Computed values

formula  symmetry  method  result
SrMgBiF  P4/nmm  r²SCAN+rVV10 shifted to the HSE06 gap  n(E ⊥ c) at 589 nm 3.50; index of refraction along c at a wavelength of 589 nm 3.08
cesium sulfamate  P21/c  r²SCAN shifted to the HSE06 gap  n(589 nm) at 48° from c 1.57; index of refraction along b at a wavelength of 589 nm 1.58; principal refractive index at 589 nm (22° from a) 1.59
BaAgNpSe3  Cmcm  r²SCAN+rVV10 shifted to the HSE06 gap  na(589 nm) 2.69; index of refraction along b at a wavelength of 589 nm 2.76; index of refraction along c at a wavelength of 589 nm 2.93
CaWON2  P1  r²SCAN shifted to the HSE06 gap  RI (λ = 589 nm, ⊥ ab plane) 2.31; principal refractive index at 589 nm (14° from a) 2.60; index of refraction at 589 nm along a principal axis tilted 44° from b 2.82
CrOCl  Pmmn  r²SCAN+U+rVV10 shifted to the HSE06 gap  na(589 nm) 2.16; index of refraction along b at a wavelength of 589 nm 2.07; index of refraction along c at a wavelength of 589 nm 2.05
YBi(BO3)2  R-3  r²SCAN shifted to the HSE06 gap with spin–orbit coupling  n(E ⊥ c) at 589 nm 2.04; index of refraction along c at a wavelength of 589 nm 1.96
Ba3ZnMo2O9  C2  r²SCAN+U shifted to the HSE06 gap  n(589 nm) at 22° from c 1.54; index of refraction along b at a wavelength of 589 nm 2.23; principal refractive index at 589 nm (21° from a) 2.56
LuSeBr  Pmmn  r²SCAN+rVV10 shifted to the HSE06 gap  na(589 nm) 2.34; index of refraction along b at a wavelength of 589 nm 2.47; index of refraction along c at a wavelength of 589 nm 2.23
niobium trisulfide  P21/c  r²SCAN+rVV10 shifted to the HSE06 gap  index of refraction along c at a wavelength of 589 nm 2.99; index of refraction along b at a wavelength of 589 nm 3.14; na(589 nm) 4.09
C18H32O22Y2  P-1  r²SCAN+rVV10 shifted to the HSE06 gap  principal refractive index at 589 nm (36° from a) 1.60; n(589 nm) at 31° from c 1.76; index of refraction at 589 nm along a principal axis tilted 37° from b 2.03
C2H6BF4N5  P-1  r²SCAN+rVV10 shifted to the HSE06 gap  n(589 nm) at 50° from c 1.40; index of refraction at 589 nm along a principal axis tilted 29° from b 1.63; n(589 nm) at 42° from c 1.68
NaICl2  R-3m  r²SCAN+rVV10 shifted to the HSE06 gap  n(E ⊥ c) at 589 nm 1.63; index of refraction along c at a wavelength of 589 nm 2.46
C9H6N2O2S  P-1  r²SCAN+rVV10 shifted to the HSE06 gap  principal refractive index at 589 nm (47° from a) 1.53; n(589 nm) at 42° from c 2.02; refractive index at 589 nm in another direction 47° from the a axis 2.59
Ba2Zn2P3  C2/m  r²SCAN+rVV10 shifted to the HSE06 gap  index of refraction along b at a wavelength of 589 nm 3.58; index of refraction at 589 nm approximately perpendicular to the bc-plane 3.84; n(589 nm) at 6° from c 3.98
C18H14N2O3S  P-1  r²SCAN+rVV10 shifted to the HSE06 gap  principal refractive index at 589 nm (30° from a) 1.77; index of refraction at 589 nm along a principal axis tilted 18° from b 2.01; n(589 nm) at 39° from c 2.32
Cs5TaO4Cl2  Amm2  r²SCAN+rVV10 shifted to the HSE06 gap  na(589 nm) 1.71; index of refraction along b at a wavelength of 589 nm 1.70; index of refraction along c at a wavelength of 589 nm 1.71